Simulation summary

Within DFT-LDA, an atomically thin sheet of 3R-S2W (R3m, rhombohedral) (1 layer thick) is found to have a cleavage energy of 0.19 J/m².
Within rVV10, an atomically thin sheet of orthorhombic Sb2Se3 (1 layer thick) is found to have a cleavage energy of 0.49 J/m².